Simulation summary

Ni3Si [Pm-3m], dissolved Au, rich limits set by the pure elements or spontaneous vacancies, ignoring other compounds / DFT (r2SCAN) (remark: this method missed its lab check; this route is in doubt) / activation energy for Ni-vacancy-mediated diffusion at equilibrium under Ni-rich conditions, referenced to the most stable site: 2.64 eV / activation energy for Ni-vacancy-mediated diffusion at equilibrium under Si-rich conditions, referenced to the most stable site: 1.92 eV
nickel monosilicide [Pnma], Os dissolved, chemical potentials bounded by the elemental phases or spontaneous vacancy formation, competing compounds not considered / DFT (r2SCAN) (remark: this method missed its lab check) / activation energy for Ni-vacancy-mediated diffusion at equilibrium under Ni-rich conditions, referenced to the most stable site: 5.09 eV / activation energy for Ni-vacancy-mediated diffusion at equilibrium under Si-rich conditions, referenced to the most stable site: 4.14 eV
Ni2Al3 [P-3m1], In dissolved, chemical potentials bounded by the elemental phases or spontaneous vacancy formation, competing compounds not considered / PBEsol on r2SCAN geometries (remark: the same calculation in r2SCAN missed its lab check; this route is in doubt) / activation energy for Ni-vacancy-mediated diffusion at equilibrium under Ni-rich conditions, referenced to the most stable site: 6.69 eV / activation energy for Al-vacancy-mediated diffusion at equilibrium under Ni-rich conditions, referenced to the most stable site: 2.66 eV / activation energy for Ni-vacancy-mediated diffusion at equilibrium under Al-rich conditions, referenced to the most stable site: 2.55 eV / activation energy for Al-vacancy-mediated diffusion at equilibrium under Al-rich conditions, referenced to the most stable site: 3.69 eV